Q: What does r2SCAN give for oxygen vacancy with 2 incorporated hydrogen atoms near the interface of amorphous HfO2 on amorphous InGaZn4O7 (1.8 Å into the amorphous InGaZn4O7 from interface 1) (remark: one site in one model; a lower structure may be missing; the passivant doesn't stay bonded at the defect; not checked against measurements)?
A: The passivation reaction energy (negative if exothermic) exchanging atoms with H2 molecules (Fermi level at mid-gap of amorphous InGaZn4O7) is -2.72 eV.

Task: estimate the HISS result for Al_In + H near the interface of amorphous Al2O3 on amorphous In3GaZn2O8 (6.6 Å into the amorphous In3GaZn2O8 from interface 1) (remark: one site in one model; not checked against measurements).
Answer: passivation reaction energy (negative if exothermic) exchanging atoms with H2 molecules (Fermi level at mid-gap of amorphous In3GaZn2O8) -2.25 eV

Task: estimate the HISS result for an O vacancy with added 2 H near the interface of amorphous Al2O3 on amorphous InGaZnO4 (5.1 Å into the amorphous Al2O3 from interface 1) (remark: one site in one model; a nearby site is lower; a lower state of another sort isn't counted; a lower structure may be missing; the passivant doesn't stay bonded at the defect; not checked against measurements).
Answer: passivation reaction energy (negative if exothermic) exchanging atoms with H2 molecules (Fermi level at mid-gap of amorphous InGaZnO4) -3.00 eV

Task: estimate the HSE06 result for W_Ga + H near the interface of amorphous HfO2 on amorphous InGa3Zn2O8 (4.0 Å into the amorphous InGa3Zn2O8 from interface 1) (remark: one site in one model; includes a wider rearrangement of the stack; not checked against measurements).
Answer: passivation reaction energy (negative if exothermic) exchanging atoms with H2 molecules (Fermi level at mid-gap of amorphous InGa3Zn2O8) -2.22 eV

Task: estimate the HSE06 result for an undercoordinated Si site (three C neighbors, one dangling bond) to which H has been added near the boundary between SiO2 and the polar planes of 4H-SiC (model 3) (0.7 Å into the 4H-SiC from interface 1, the Si face, (0001), of 4H-SiC against SiO2) (remark: one site in one model; a lower structure may be missing; this method missed its lab check).
Answer: passivation reaction energy (negative if exothermic) exchanging atoms with H2 molecules (Fermi level at mid-gap of 4H-SiC) -1.61 eV

Q: What does r2SCAN give for a Si vacancy with added H near the interface of HfO2/SiO2 on Si0.75Ge0.25(001) strained to Si (3.1 Å into the Si0.75Ge0.25 from interface 1, the upper (001) face of Si0.75Ge0.25 against SiO2) (remark: one site in one model; the defect moves or rebonds away from this site; an unsure charge correction; not checked against measurements)?
A: The passivation reaction energy (negative if exothermic) exchanging atoms with H2 molecules (Fermi level at mid-gap of Si0.75Ge0.25) is 3.23 eV.

Task: estimate the HISS result for the near-interfacial In_Si defect with H incorporated in SiO2-on-Si(001) (3.6 Å into the Si from interface 1) (remark: one site in one model; not checked against measurements).
Answer: passivation reaction energy (negative if exothermic) exchanging atoms with H2 molecules (Fermi level at mid-gap of Si) 0.09 eV

Q: What does HSE06 give for an O vacancy with added 2 H near the interface of amorphous Al2O3 on amorphous InGaZn4O7 (0.2 Å into the amorphous Al2O3 from interface 1) (remark: one site in one model; a nearby site is lower; a lower state of another sort isn't counted; a lower structure may be missing; the passivant doesn't stay bonded at the defect; not checked against measurements)?
A: The passivation reaction energy (negative if exothermic) exchanging atoms with H2 molecules (Fermi level at mid-gap of amorphous InGaZn4O7) is -1.51 eV.

Q: What does HISS give for W on Ga's site with added H near the interface of amorphous SiO2 on amorphous InGaZnO4 (6.1 Å into the amorphous InGaZnO4 from interface 1) (remark: one site in one model; includes a wider rearrangement of the stack; an unsure charge correction; the passivant doesn't stay bonded at the defect; not checked against measurements)?
A: The passivation reaction energy (negative if exothermic) exchanging atoms with H2 molecules (Fermi level at mid-gap of amorphous InGaZnO4) is -1.62 eV.

Task: estimate the r2SCAN result for Sn_In + H near the interface of amorphous HfO2 on amorphous In2O3 (6.6 Å into the amorphous In2O3 from interface 1) (remark: one site in one model; not checked against measurements).
Answer: passivation reaction energy (negative if exothermic) exchanging atoms with H2 molecules (Fermi level at mid-gap of amorphous In2O3) -2.23 eV

Task: estimate the r2SCAN result for an N dangling bond (backed by two Si) with added H near the interface of Si2N2O on Si(001) (4.6 Å into the amorphous Si2N2O from interface 1) (remark: one site in one model; a lower structure may be missing; not checked against measurements).
Answer: passivation reaction energy (negative if exothermic) exchanging atoms with H2 molecules (Fermi level at mid-gap of Si) -1.33 eV

Q: What does HISS give for tungsten in place of indium plus added hydrogen close to where amorphous Al2O3 meets the (001) surface of bixbyite-phase In2O3 (0.9 Å into the bixbyite In2O3 from interface 1) (remark: one site in one model; the passivant doesn't stay bonded at the defect; its depth differs with its charge; not checked against measurements)?
A: The passivation reaction energy (negative if exothermic) exchanging atoms with H2 molecules (Fermi level at mid-gap of bixbyite In2O3) is -1.83 eV.

Task: estimate the HSE06 result for an O vacancy with added 2 H near the interface of Al2O3 on Si(001) (0.2 Å into the amorphous Al2O3 from interface 1, the upper (001) face of Si against Al2O3) (remark: one site in one model; not checked against measurements).
Answer: passivation reaction energy (negative if exothermic) exchanging atoms with H2 molecules (Fermi level at mid-gap of Si) -0.30 eV

Task: estimate the HSE06+D3(BJ) result for an O dangling bond (backed by one Hf) with added H near the interface of amorphous HfO2 on monolayer WSe2 (1.3 Å into the amorphous HfO2 from interface 1) (remark: one site in one model; a lower structure may be missing; not checked against measurements).
Answer: passivation reaction energy (negative if exothermic) exchanging atoms with H2 molecules (Fermi level at mid-gap of monolayer WSe2) -2.23 eV

Q: What does HISS give for oxygen vacancy with 2 incorporated hydrogen atoms near the interface of amorphous HfO2 on amorphous InGaZnO4 (6.3 Å into the amorphous InGaZnO4 from interface 1) (remark: one site in one model; a nearby site is lower; a lower state of another sort isn't counted; a lower structure may be missing; the passivant doesn't stay bonded at the defect; includes a wider rearrangement of the stack; not checked against measurements)?
A: The passivation reaction energy (negative if exothermic) exchanging atoms with H2 molecules (Fermi level at mid-gap of amorphous InGaZnO4) is -3.77 eV.

Q: What does r2SCAN give for a Si dangling bond (backed by three N) with added H near the interface of SiO2 on Si3N4 (2.0 Å into the amorphous Si3N4 from interface 1) (remark: one site in one model; a lower structure may be missing; not checked against measurements)?
A: The passivation reaction energy (negative if exothermic) exchanging atoms with H2 molecules (Fermi level at mid-gap of amorphous Si3N4) is -1.78 eV.

Q: What does HSE06 give for an O vacancy with added H near the interface of amorphous Al2O3 on β-Ga2O3(-201) (1.1 Å into the β-Ga2O3 from interface 1) (remark: one site in one model; the passivant doesn't stay bonded at the defect; its depth differs with its charge; not checked against measurements)?
A: The passivation reaction energy (negative if exothermic) exchanging atoms with H2 molecules (Fermi level at mid-gap of β-Ga2O3) is -1.10 eV.

Task: estimate the HSE06+D3(BJ) result for a regular Sn-Al bond with added H near the interface of amorphous Al2O3 on SnO(001) (0.7 Å into the SnO from interface 1) (remark: one site in one model; the passivant doesn't stay bonded at the defect; the defect moves or rebonds away from this site; not checked against measurements).
Answer: passivation reaction energy (negative if exothermic) exchanging atoms with H2 molecules (Fermi level at mid-gap of SnO) 0.10 eV

Task: estimate the HISS result for an N DB (two Si backbonds) + H near the Si3N4/Si(001) interface (4.2 Å into the amorphous Si3N4 from interface 2) (remark: one site in one model; a lower structure may be missing; not checked against measurements).
Answer: passivation reaction energy (negative if exothermic) exchanging atoms with H2 molecules (Fermi level at mid-gap of Si) -1.82 eV

Q: What does r2SCAN give for an O vacancy with added H near the interface of Si4O5N2 on Si(001) (0.3 Å into the amorphous Si4O5N2 from interface 1) (remark: one site in one model; not checked against measurements)?
A: The passivation reaction energy (negative if exothermic) exchanging atoms with H2 molecules (Fermi level at mid-gap of Si) is 0.31 eV.

Q: What does HSE06 give for Sn_In + H near the interface of amorphous HfO2 on amorphous In3GaZn2O8 (6.6 Å into the amorphous In3GaZn2O8 from interface 1) (remark: one site in one model; not checked against measurements)?
A: The passivation reaction energy (negative if exothermic) exchanging atoms with H2 molecules (Fermi level at mid-gap of amorphous In3GaZn2O8) is -1.72 eV.

Q: What does HISS give for a Si dangling bond (backed by two Si and one O) with added H near the interface of HfO2/SiO2 on Si(001) (0.5 Å into the Si from interface 4, the lower (001) face of Si against SiO2) (remark: one site in one model; a lower structure may be missing; the same calculation in HSE06 missed its lab check)?
A: The passivation reaction energy (negative if exothermic) exchanging atoms with H2 molecules (Fermi level at mid-gap of Si) is -1.44 eV.

Task: estimate the HISS result for Ti on Ga's site with added H near the interface of amorphous Al2O3 on amorphous InGa3Zn2O8 (2.2 Å into the amorphous InGa3Zn2O8 from interface 1) (remark: one site in one model; not checked against measurements).
Answer: passivation reaction energy (negative if exothermic) exchanging atoms with H2 molecules (Fermi level at mid-gap of amorphous InGa3Zn2O8) -1.79 eV

Q: What does r2SCAN give for a Ge dangling bond (backed by three Ge) with added H near the interface of GeO2 on Ge(001) (model 2) (2.3 Å into the Ge from interface 1) (remark: one site in one model; a lower structure may be missing; not checked against measurements)?
A: The passivation reaction energy (negative if exothermic) exchanging atoms with H2 molecules (Fermi level at mid-gap of Ge) is -0.48 eV.